First-principles data

| Compound | Space group | Case | Method | Calculated minimum vertical band gap [eV] |
|---|---|---|---|---|
| rhombohedral Mg3ZnSe4 | R-3m | - | PBEsol | 1.230 |
| TiSiO4 | Cmmm | +4.5% shear strain between [010] and [001] | WC | 1.012 |